Relaxed structures from a DFT study of these cases:
- the As-H pair (As on Si's site and interstitial H) in NiSi (Pnma); MnP type structure, 96-site supercell
- As on Si's site in NiSi (Pnma); MnP type structure, 96-site supercell
- interstitial H in NiSi (Pnma); MnP type structure, 96-site supercell

They can include metastable forms, forms that only their symmetry keeps from distorting, and reference structures, such as a clean host or a free molecule. Many lattices were held, and may come from another functional. Learned potentials proposed many of the starting structures, and made any amorphous part.

A supercell with As in place of Si and interstitial H (1 As, 1 H, 48 Ni and 47 Si atoms), relaxed in r2SCAN:
97
Lattice="0 0 -11.1399 0 -10.0301 -5.5699 -10.2255 0 -5.5699" pbc="T T T"
Ni -10.185 -9.188 -21.227
Si -9.317 -9.189 -19.028
Si -9.304 -5.863 -19.033
Ni -7.707 -7.527 -18.448
Ni -5.15 -7.518 -17.763
Si -6.754 -9.192 -17.175
Si -6.755 -5.858 -17.178
Si -8.583 -7.528 -16.261
Si -3.469 -7.521 -16.242
Si -8.577 -4.193 -16.243
Si -8.577 -0.822 -16.243
Ni -10.179 -9.171 -15.668
Ni -5.069 -9.195 -15.66
Ni -10.185 -5.857 -15.657
Ni -5.07 -5.85 -15.661
Ni -10.153 -2.508 -15.627
Ni -7.621 -9.186 -14.978
Ni -2.515 -9.2 -14.979
Ni -7.643 -5.88 -14.98
Ni -2.515 -5.838 -14.976
Ni -7.641 -2.508 -14.98
Si -6.018 -7.525 -14.39
Si -0.922 -7.523 -14.389
Si -6.096 -4.225 -14.43
Si -6.096 -0.79 -14.43
Si -9.304 -9.183 -13.463
Si -4.196 -9.197 -13.463
Si -9.317 -5.856 -13.458
Si -4.198 -5.859 -13.462
As -4.332 -2.508 -13.508
Si -9.311 -2.508 -13.44
H -2.133 -2.508 -13.355
Ni -7.707 -7.519 -12.878
Ni -2.598 -7.522 -12.873
Ni -7.72 -4.177 -12.864
Ni -2.562 -4.175 -12.867
Ni -7.72 -0.838 -12.864
Ni -2.562 -0.84 -12.867
Ni -5.15 -7.527 -12.193
Ni -0.045 -7.52 -12.195
Ni -5.171 -4.206 -12.177
Ni -0.027 -4.192 -12.188
Ni -5.171 -0.809 -12.177
Si -6.755 -9.188 -11.608
Si -1.643 -9.191 -11.607
Si -6.754 -5.853 -11.605
Si -1.64 -5.854 -11.601
Si -6.782 -2.508 -11.572
Si -1.6 -2.508 -11.511
Si -8.583 -7.517 -10.691
Si -3.469 -7.525 -10.672
Si -8.586 -4.186 -10.662
Si -3.473 -4.172 -10.662
Si -8.586 -0.829 -10.662
Si -3.473 -0.843 -10.662
Ni -5.07 -9.195 -10.091
Ni -10.179 -5.874 -10.098
Ni -5.069 -5.85 -10.09
Ni -10.184 -2.508 -10.086
Ni -5.083 -2.508 -10.079
Ni -7.643 -9.165 -9.41
Ni -2.515 -9.207 -9.406
Ni -7.621 -5.859 -9.409
Ni -2.515 -5.845 -9.409
Ni -7.632 -2.508 -9.392
Ni -2.51 -2.508 -9.381
Si -6.018 -7.52 -8.82
Si -0.922 -7.522 -8.819
Si -6.029 -4.183 -8.818
Si -0.904 -4.186 -8.81
Si -6.029 -0.832 -8.818
Si -0.904 -0.829 -8.81
Si -4.198 -9.187 -7.892
Si -4.196 -5.848 -7.893
Si -9.317 -2.508 -7.885
Si -4.206 -2.508 -7.885
Ni -2.598 -7.523 -7.303
Ni -7.712 -4.188 -7.303
Ni -2.593 -4.18 -7.308
Ni -7.712 -0.827 -7.303
Ni -2.593 -0.835 -7.308
Ni -0.045 -7.525 -6.625
Ni -5.161 -4.183 -6.625
Ni -0.037 -4.188 -6.613
Ni -5.161 -0.832 -6.625
Ni -0.037 -0.827 -6.613
Si -6.777 -2.508 -6.055
Si -1.64 -9.192 -6.031
Si -1.643 -5.854 -6.037
Si -1.631 -2.508 -6.048
Si -3.468 -4.189 -5.135
Si -3.468 -0.826 -5.135
Ni -5.11 -2.508 -4.562
Ni -2.522 -2.508 -3.853
Si -0.872 -4.212 -3.268
Si -0.872 -0.803 -3.268
Ni -0.027 -0.823 -1.049

A supercell with As in place of Si and interstitial H (1 As, 1 H, 48 Ni and 47 Si atoms), relaxed in r2SCAN:
97
Lattice="0 0 -11.1399 0 -10.0301 -5.5699 -10.2255 0 -5.5699" pbc="T T T"
Ni -10.186 -9.188 -21.227
Si -9.316 -9.197 -19.031
Si -9.287 -5.878 -19.01
Ni -7.705 -7.534 -18.444
Ni -5.158 -7.512 -17.763
Si -6.757 -9.193 -17.17
Si -6.763 -5.856 -17.177
Si -8.586 -7.533 -16.251
Si -3.48 -7.525 -16.248
Si -8.573 -4.186 -16.232
Si -8.584 -0.826 -16.239
Ni -10.188 -9.19 -15.658
Ni -5.073 -9.19 -15.657
Ni -10.177 -5.862 -15.653
Ni -5.075 -5.843 -15.66
Ni -10.172 -2.507 -15.651
Ni -7.628 -9.191 -14.975
Ni -2.514 -9.188 -14.973
Ni -7.635 -5.874 -14.978
Ni -2.532 -5.856 -14.981
Ni -7.628 -2.504 -14.973
H -2.597 -4.217 -14.557
Si -6.028 -7.529 -14.389
Si -0.915 -7.521 -14.384
Si -6.067 -4.206 -14.411
Si -6.073 -0.807 -14.409
Si -9.313 -9.187 -13.461
Si -4.195 -9.199 -13.463
Si -9.31 -5.854 -13.458
Si -9.314 -2.507 -13.457
Si -4.232 -5.887 -13.446
As -4.201 -2.478 -13.448
Ni -7.711 -7.525 -12.873
Ni -2.599 -7.517 -12.871
Ni -7.71 -4.173 -12.87
Ni -2.553 -4.213 -12.853
Ni -7.716 -0.838 -12.867
Ni -2.577 -0.804 -12.855
Ni -5.158 -7.548 -12.184
Ni -0.042 -7.534 -12.189
Ni -5.16 -4.196 -12.182
Ni -0.025 -4.181 -12.172
Ni -5.173 -0.802 -12.17
Si -6.76 -9.194 -11.598
Si -1.646 -9.195 -11.607
Si -6.752 -5.854 -11.611
Si -1.632 -5.872 -11.585
Si -6.777 -2.504 -11.582
Si -1.625 -2.5 -11.586
Si -8.586 -7.516 -10.682
Si -3.474 -7.529 -10.67
Si -8.578 -4.183 -10.673
Si -3.473 -4.184 -10.656
Si -8.591 -0.83 -10.668
Si -3.471 -0.83 -10.657
Ni -5.072 -9.206 -10.086
Ni -10.187 -5.852 -10.083
Ni -5.073 -5.856 -10.095
Ni -10.186 -2.509 -10.082
Ni -5.079 -2.504 -10.089
Ni -7.639 -9.176 -9.407
Ni -2.518 -9.202 -9.406
Ni -7.625 -5.858 -9.41
Ni -2.514 -5.855 -9.404
Ni -7.634 -2.501 -9.4
Ni -2.512 -2.51 -9.406
Si -6.023 -7.524 -8.823
Si -0.918 -7.526 -8.815
Si -6.039 -4.18 -8.836
Si -0.902 -4.183 -8.825
Si -6.029 -0.832 -8.821
Si -0.911 -0.834 -8.823
Si -4.202 -9.178 -7.889
Si -4.206 -5.851 -7.903
Si -9.292 -2.48 -7.866
Si -4.205 -2.505 -7.903
Ni -2.599 -7.513 -7.299
Ni -7.712 -4.178 -7.301
Ni -2.596 -4.184 -7.33
Ni -7.707 -0.822 -7.301
Ni -2.595 -0.839 -7.313
Ni -5.185 -4.178 -6.652
Ni -0.043 -7.519 -6.619
Ni -0.032 -4.184 -6.622
Ni -5.158 -0.836 -6.628
Ni -0.04 -0.833 -6.621
Si -1.629 -2.514 -6.059
Si -1.642 -9.178 -6.025
Si -1.639 -5.845 -6.04
Si -6.767 -2.501 -6.039
Si -3.503 -4.182 -5.205
Si -3.467 -0.823 -5.138
Ni -5.09 -2.509 -4.534
Ni -2.505 -2.493 -3.882
Si -0.756 -4.183 -3.202
Si -0.903 -0.826 -3.247
Ni -0.039 -0.824 -1.044

A supercell with As in place of Si and interstitial H (1 As, 1 H, 48 Ni and 47 Si atoms), relaxed in r2SCAN:
97
Lattice="0 0 -11.1399 0 -10.0301 -5.5699 -10.2255 0 -5.5699" pbc="T T T"
Ni -10.182 -9.179 -21.231
Si -9.312 -9.19 -19.032
Si -9.307 -5.852 -19.031
Ni -7.708 -7.525 -18.441
Ni -5.153 -7.517 -17.76
Si -6.747 -9.188 -17.169
Si -6.756 -5.854 -17.175
Si -8.589 -4.195 -16.252
Si -8.589 -0.82 -16.252
Si -8.582 -7.533 -16.25
Si -3.469 -7.518 -16.249
Ni -10.181 -9.195 -15.663
Ni -5.069 -9.194 -15.654
Ni -10.182 -5.867 -15.661
Ni -5.066 -5.861 -15.664
Ni -10.187 -2.508 -15.671
Ni -7.624 -9.199 -14.977
Ni -2.517 -9.179 -14.975
Ni -7.637 -5.866 -14.977
Ni -2.513 -5.848 -14.978
Ni -7.652 -2.508 -14.984
Si -6.026 -7.527 -14.387
Si -0.912 -7.513 -14.388
Si -6.044 -4.232 -14.426
Si -6.044 -0.784 -14.426
Si -9.307 -9.193 -13.461
Si -4.198 -9.193 -13.459
Si -9.312 -5.855 -13.462
Si -4.2 -5.869 -13.462
Si -9.452 -2.508 -13.505
As -4.181 -2.508 -13.462
H -7.57 -2.508 -13.32
Ni -7.708 -7.52 -12.871
Ni -2.595 -7.524 -12.875
Ni -7.698 -4.18 -12.863
Ni -2.578 -4.216 -12.86
Ni -7.698 -0.835 -12.863
Ni -2.578 -0.799 -12.86
Ni -5.153 -7.529 -12.19
Ni -0.038 -7.524 -12.194
Ni -5.166 -4.2 -12.177
Ni -0.042 -4.183 -12.193
Ni -5.166 -0.815 -12.177
Si -6.756 -9.192 -11.605
Si -1.639 -9.193 -11.606
Si -6.747 -5.857 -11.599
Si -1.638 -5.867 -11.598
Si -1.64 -2.508 -11.602
Si -6.733 -2.508 -11.497
Si -8.582 -7.513 -10.68
Si -3.469 -7.527 -10.679
Si -8.588 -4.174 -10.662
Si -3.465 -4.189 -10.661
Si -8.588 -0.841 -10.662
Si -3.465 -0.826 -10.661
Ni -5.066 -9.184 -10.094
Ni -10.181 -5.85 -10.093
Ni -5.069 -5.852 -10.084
Ni -10.188 -2.508 -10.088
Ni -5.045 -2.508 -10.054
Ni -7.637 -9.179 -9.408
Ni -2.513 -9.197 -9.408
Ni -2.517 -5.866 -9.405
Ni -7.624 -5.846 -9.407
Ni -7.63 -2.508 -9.375
Ni -2.513 -2.508 -9.405
Si -6.026 -7.518 -8.817
Si -0.912 -7.532 -8.818
Si -6.021 -4.183 -8.806
Si -0.93 -4.206 -8.843
Si -6.021 -0.832 -8.806
Si -0.93 -0.809 -8.843
Si -4.2 -9.176 -7.892
Si -4.198 -5.852 -7.889
Si -9.323 -2.508 -7.884
Si -4.189 -2.508 -7.871
Ni -2.595 -7.521 -7.305
Ni -7.71 -4.18 -7.299
Ni -2.593 -4.188 -7.312
Ni -7.71 -0.835 -7.299
Ni -2.593 -0.827 -7.312
Ni -0.038 -7.522 -6.624
Ni -5.153 -4.186 -6.616
Ni -0.031 -4.181 -6.63
Ni -5.153 -0.829 -6.616
Ni -0.031 -0.834 -6.63
Si -1.638 -2.508 -6.052
Si -1.638 -9.179 -6.028
Si -1.639 -5.852 -6.036
Si -6.756 -2.508 -6.048
Si -3.461 -4.188 -5.128
Si -3.461 -0.827 -5.128
Ni -5.098 -2.508 -4.528
Ni -2.497 -2.508 -3.876
Si -0.904 -4.187 -3.252
Si -0.904 -0.828 -3.252
Ni -0.042 -0.833 -1.053

A supercell with As in place of Si and interstitial H (1 As, 1 H, 48 Ni and 47 Si atoms), relaxed in r2SCAN:
97
Lattice="0 0 -11.1399 0 -10.0301 -5.5699 -10.2255 0 -5.5699" pbc="T T T"
Ni -10.18 -9.187 -21.226
Si -9.315 -9.19 -19.027
Si -9.307 -5.843 -19.024
Ni -7.711 -7.521 -18.446
Ni -5.157 -7.517 -17.761
Si -6.755 -9.189 -17.174
Si -6.755 -5.852 -17.176
Si -8.587 -7.528 -16.253
Si -3.477 -7.523 -16.243
Si -8.574 -4.185 -16.238
Si -8.584 -0.831 -16.244
Ni -10.184 -9.193 -15.66
Ni -5.072 -9.192 -15.66
Ni -10.182 -5.857 -15.656
Ni -5.069 -5.844 -15.661
Ni -10.175 -2.509 -15.651
Ni -7.63 -9.191 -14.978
Ni -2.511 -9.185 -14.974
Ni -7.632 -5.871 -14.981
Ni -2.519 -5.843 -14.977
Ni -7.624 -2.504 -14.977
Si -6.025 -7.526 -14.394
Si -0.919 -7.521 -14.385
Si -6.06 -4.202 -14.423
Si -6.069 -0.808 -14.414
Si -9.312 -9.196 -13.458
Si -4.201 -9.194 -13.47
Si -9.305 -5.863 -13.469
Si -4.212 -5.868 -13.461
Si -9.307 -2.498 -13.467
As -4.177 -2.502 -13.461
Ni -7.71 -7.533 -12.879
Ni -2.598 -7.519 -12.872
Ni -7.699 -4.172 -12.882
Ni -7.71 -0.831 -12.87
Ni -2.577 -0.802 -12.853
Ni -2.61 -4.217 -12.823
Ni -5.151 -7.542 -12.194
Ni -0.042 -7.514 -12.195
Ni -5.166 -4.197 -12.177
Ni -0.041 -4.179 -12.166
Ni -5.16 -0.808 -12.176
Si -6.761 -9.2 -11.605
Si -1.638 -9.187 -11.606
Si -6.731 -5.877 -11.627
Si -1.646 -5.867 -11.58
Si -6.752 -2.481 -11.594
Si -1.64 -2.506 -11.578
Si -8.586 -7.518 -10.685
Si -3.474 -7.53 -10.672
Si -8.446 -4.185 -10.714
Si -8.588 -0.831 -10.67
Si -3.469 -0.83 -10.654
Si -3.481 -4.185 -10.637
Ni -5.073 -9.203 -10.092
Ni -10.197 -5.853 -10.086
Ni -5.074 -5.86 -10.085
Ni -10.198 -2.505 -10.084
Ni -5.077 -2.503 -10.076
Ni -7.64 -9.177 -9.409
Ni -2.517 -9.202 -9.409
Ni -7.632 -5.855 -9.413
Ni -2.516 -5.864 -9.395
Ni -7.639 -2.51 -9.403
Ni -2.513 -2.504 -9.392
Si -6.026 -7.525 -8.819
Si -0.915 -7.53 -8.819
Si -6.022 -4.182 -8.814
Si -0.913 -4.184 -8.831
Si -6.032 -0.833 -8.819
Si -0.908 -0.83 -8.824
Si -4.208 -9.182 -7.896
Si -4.2 -5.854 -7.888
Si -9.314 -2.517 -7.882
Si -4.199 -2.504 -7.885
Ni -2.6 -7.54 -7.308
Ni -7.707 -4.18 -7.3
Ni -2.586 -4.187 -7.31
Ni -7.715 -0.838 -7.305
Ni -2.597 -0.812 -7.321
Ni -0.042 -7.518 -6.622
Ni -5.154 -4.18 -6.624
Ni -0.013 -4.184 -6.633
Ni -5.159 -0.83 -6.628
Ni -0.037 -0.836 -6.622
Si -1.668 -5.88 -6.05
Si -1.657 -2.481 -6.074
Si -1.634 -9.186 -6.022
Si -6.759 -2.506 -6.042
Si -3.457 -4.183 -5.134
Si -3.466 -0.823 -5.136
H -0.105 -4.173 -4.975
Ni -5.085 -2.502 -4.537
Ni -2.496 -2.503 -3.88
Si -0.946 -4.186 -3.163
Si -0.908 -0.824 -3.246
Ni -0.039 -0.845 -1.05

A supercell with As in place of Si and interstitial H (1 As, 1 H, 48 Ni and 47 Si atoms), relaxed in r2SCAN:
97
Lattice="0 0 -11.1399 0 -10.0301 -5.5699 -10.2255 0 -5.5699" pbc="T T T"
Ni -10.177 -9.205 -21.233
Si -9.308 -9.199 -19.029
Si -9.314 -5.852 -19.033
Ni -7.712 -7.527 -18.444
Ni -5.16 -7.519 -17.763
Si -6.753 -9.199 -17.179
Si -6.766 -5.851 -17.185
Si -8.579 -7.534 -16.252
Si -3.48 -7.527 -16.251
Si -8.576 -4.18 -16.243
Si -8.579 -0.83 -16.25
Ni -10.182 -9.189 -15.658
Ni -5.072 -9.201 -15.661
Ni -5.084 -5.843 -15.674
Ni -10.173 -2.51 -15.652
Ni -10.153 -5.857 -15.627
Ni -7.631 -9.201 -14.978
Ni -2.511 -9.183 -14.973
Ni -7.636 -5.869 -14.979
Ni -2.541 -5.843 -14.986
Ni -7.632 -2.497 -14.978
Si -6.046 -7.548 -14.407
Si -0.887 -7.545 -14.402
Si -6.089 -4.18 -14.433
Si -6.064 -0.807 -14.41
Si -9.309 -9.193 -13.458
Si -4.197 -9.196 -13.466
Si -4.345 -5.863 -13.506
Si -9.314 -2.508 -13.457
As -4.172 -2.505 -13.463
Si -9.302 -5.853 -13.441
H -2.463 -5.858 -13.316
Ni -7.708 -7.526 -12.868
Ni -2.583 -7.526 -12.868
Ni -7.708 -4.17 -12.864
Ni -2.56 -4.204 -12.85
Ni -7.71 -0.846 -12.87
Ni -2.574 -0.803 -12.855
Ni -5.148 -7.53 -12.194
Ni -0.04 -7.522 -12.193
Ni -5.161 -4.201 -12.181
Ni -0.034 -4.178 -12.191
Ni -5.164 -0.817 -12.177
Si -6.754 -9.194 -11.603
Si -1.636 -9.199 -11.602
Si -6.759 -5.851 -11.598
Si -6.77 -2.508 -11.578
Si -1.625 -2.5 -11.586
Si -1.601 -5.86 -11.512
Si -8.584 -7.519 -10.676
Si -3.474 -7.52 -10.666
Si -8.585 -4.18 -10.663
Si -3.472 -4.191 -10.653
Si -8.584 -0.833 -10.675
Si -3.467 -0.832 -10.657
Ni -5.068 -9.202 -10.089
Ni -10.192 -5.853 -10.087
Ni -5.076 -5.854 -10.083
Ni -10.18 -2.493 -10.097
Ni -5.074 -2.509 -10.083
Ni -7.635 -9.181 -9.408
Ni -2.514 -9.194 -9.409
Ni -7.628 -5.854 -9.404
Ni -2.513 -5.857 -9.382
Ni -7.628 -2.503 -9.399
Ni -2.511 -2.515 -9.405
Si -6.026 -7.525 -8.82
Si -0.909 -7.529 -8.805
Si -6.031 -4.179 -8.82
Si -0.902 -4.18 -8.81
Si -6.025 -0.838 -8.818
Si -0.911 -0.838 -8.823
Si -4.201 -9.182 -7.891
Si -4.207 -5.851 -7.886
Si -9.309 -2.501 -7.89
Si -4.196 -2.507 -7.891
Ni -2.597 -7.523 -7.298
Ni -7.713 -4.177 -7.303
Ni -2.595 -4.186 -7.313
Ni -7.708 -0.832 -7.304
Ni -2.593 -0.829 -7.315
Ni -0.04 -7.526 -6.614
Ni -5.161 -4.177 -6.628
Ni -0.034 -4.18 -6.616
Ni -5.151 -0.832 -6.627
Ni -0.036 -0.833 -6.625
Si -1.631 -2.506 -6.06
Si -1.637 -9.184 -6.024
Si -1.638 -5.851 -6.043
Si -6.759 -2.503 -6.044
Si -3.469 -4.175 -5.142
Si -3.458 -0.828 -5.132
Ni -5.087 -2.497 -4.538
Ni -2.492 -2.512 -3.88
Si -0.876 -4.158 -3.265
Si -0.905 -0.825 -3.251
Ni -0.036 -0.837 -1.053
